According to r2SCAN+rVV10, a Si atom (in F2Si; bonded to 2 F, and to 2 Si of the surface) of reacted SiF2 (inserted into a surface Si-Si bond) on 2×1-reconstructed Si(100) slab with both atoms of every dimer singly H-terminated (coverage 0.85 per nm²) (remark: other products may be lower) has a bond length Si-F of 1.60 Å, a bond length Si-Si (to the surface) of 2.34 Å and a height above the adsorbate-free surface's top heavy atom of 1.5 Å.
According to r2SCAN+rVV10, a surface Si atom (bonded to F and 3 O, and to N of the adsorbate; 1.2 Å below the adsorbate-free surface's top heavy atom) beside intact adsorbed pyridine on (101) facet of SiO₂ in the α-cristobalite phase capped with 4.9 F per nm² (coverage 0.61 per nm²) has a bond length Si-F of 1.60 Å, a shortest bond length Si-O of 1.64 Å, a longest bond length Si-O of 1.69 Å and a bond length Si-N (to the adsorbate) of 2.11 Å.